Computed values

Q: What does r²SCAN on HSE06 geometries give for the Hf self-interstitial (Hf_i) in monoclinic HfO2 (No. 14) (charge +3, spin 1/2, about C1 symmetry, nucleus: O with 4 Hf at 2.02 to 2.23 Å, 2.02 Å from the atom with the most spin) (remark: in a test radical the isotropic part was over 25% off the all-electron value)?
A: The isotropic hyperfine parameter a for ¹⁷O is -3.57 MHz and the anisotropic ¹⁷O hyperfine coupling constant b (A∥ = a + 2b) is -3.77 MHz.

Q: What does hybrid DFT (HSE06) give for a missing In atom (v_In) in ZnGaInO4 (No. 10) (Ga and Zn ordered in rows, charge 0, spin 1/2, on the In site with 6 O at a mean 2.19 Å, about C1 symmetry, nucleus: O with 1 O at 1.31 Å, 1 Zn at 2.22 Å and 1 In at 2.39 Å, 1.31 Å from the atom with the most spin) (remark: the state is in doubt)?
A: The isotropic hyperfine parameter a for ¹⁷O is -47.0 MHz, the anisotropic ¹⁷O hyperfine coupling constant b (A∥ = a + 2b) is -82.3 MHz, the spin-up minus spin-down electron count in the atom's Voronoi cell is 0.469 electrons, the net s-electron spin within the atom's projector augmented-wave sphere is 0.009 electrons and the site-projected net spin of p character (PAW sphere) is 0.387 electrons.

Task: estimate the DD-PBE0 on HSE06 geometries result for a vacancy of O next to interstitial H in HfSiO4 (I41/amd) (charge -2, spin 1/2, about C1 symmetry, nucleus: O with 1 Si at 1.62 Å and 2 Hf at 2.17 to 2.19 Å, 3.7 Å from the atom with the most spin).
Answer: isotropic hyperfine parameter a for ¹⁷O -11.5 MHz, anisotropic ¹⁷O hyperfine coupling constant b (A∥ = a + 2b) -2.56 MHz, CQ(¹⁷O) -2.88 MHz and spin-up minus spin-down electron count in the atom's Voronoi cell 0.044 electrons

Task: estimate the hybrid DFT (HSE06) result for a vacancy of Ge next to interstitial H in rutile GeO2 (P42/mnm) (charge -2, spin 1/2, about Cs symmetry, nucleus: O with 2 Ge at 1.91 to 1.92 Å, with the most spin).
Answer: isotropic hyperfine parameter a for ¹⁷O -51.3 MHz, anisotropic ¹⁷O hyperfine coupling constant b (A∥ = a + 2b) -133 MHz, CQ(¹⁷O) -13.4 MHz, quadrupole asymmetry parameter 0.85, spin-up minus spin-down electron count in the atom's Voronoi cell 0.892 electrons and net s-electron spin within the atom's projector augmented-wave sphere 0.013 electrons

Task: estimate the r²SCAN on HSE06 geometries result for the Si self-interstitial (Si_i) in quartz (SiO2) (No. 154) (charge +1, spin 1/2, about C1 symmetry, nucleus: O with 2 Si at 1.61 to 1.63 Å, 1.61 Å from the atom with the most spin) (remark: the state is in doubt; in a test radical the isotropic part was over 25% off the all-electron value).
Answer: isotropic hyperfine parameter a for ¹⁷O -11.8 MHz and anisotropic ¹⁷O hyperfine coupling constant b (A∥ = a + 2b) -12.0 MHz

Task: estimate the PBEsol on HSE06 geometries result for N at an interstitial site (N_i) in m-ZrO2 (charge +2, spin 1/2, about C1 symmetry, nucleus: O with 1 N at 1.35 Å and 3 Zr at 2.24 to 2.46 Å, 1.35 Å from the atom with the most spin).
Answer: isotropic hyperfine parameter a for ¹⁷O -7.35 MHz, anisotropic ¹⁷O hyperfine coupling constant b (A∥ = a + 2b) -26.5 MHz, CQ(¹⁷O) -10.6 MHz and spin-up minus spin-down electron count in the atom's Voronoi cell 0.151 electrons

Q: What does r²SCAN on HSE06 geometries give for a pair made of Al incorporated on the Ti sublattice and a missing O atom (Al_Ti–v_O) in rutile TiO2 (charge 0, spin 1/2, about C1 symmetry, nucleus: O with 2 Ti at 1.81 to 2.08 Å and 1 Al at 1.86 Å, 2.08 Å from the atom with the most spin) (remark: in a test radical the isotropic part was over 25% off the all-electron value)?
A: The isotropic hyperfine parameter a for ¹⁷O is 1.09 MHz and the anisotropic ¹⁷O hyperfine coupling constant b (A∥ = a + 2b) is -0.82 MHz.

Q: What does DD-PBE0 on HSE06 geometries give for a pair made of Cu incorporated on the Zn sublattice and N incorporated on the O sublattice (Cu_Zn–N_O) in ZnO (charge 0, spin 1, about C1 symmetry, nucleus: O with 3 Zn at 1.97 to 1.98 Å and 1 Cu at 1.98 Å, 1.98 Å from the atom with the most spin)?
A: The isotropic hyperfine parameter a for ¹⁷O is -11.6 MHz, the anisotropic ¹⁷O hyperfine coupling constant b (A∥ = a + 2b) is -5.97 MHz, the CQ(¹⁷O) is -0.74 MHz and the spin-up minus spin-down electron count in the atom's Voronoi cell is 0.080 electrons.